DFT-PBE gives InAl2NP2 in No. 156 (on the lattice of GaAl2NP2) an average nearest-neighbor distance of 2.199 Å and an In-site bond distance averaged over the first neighbor shell of 2.149 Å.
DFT-PBEsol gives a sheet of GeSe2 (+0.8% biaxial strain in its plane) an average nearest-neighbor distance of 2.561 Å, a geometric thickness (center to center of the outermost atoms) of 3.009 Å, a minimum first-shell distance around Se of 2.561 Å and a maximum first-shell Se–neighbour separation r_max of 2.561 Å.
DFT-PBE predicts that TaVO5 in P1 (on the lattice of TaNbO5) has an average nearest-neighbor distance of 1.817 Å and a ⟨d⟩ from the V site to its 6 NNs of 2.007 Å.
DFT-PBE predicts that LuIn2GaO6 in No. 146 has an average nearest-neighbor distance of 2.081 Å and a lattice constant a of 5.471 Å.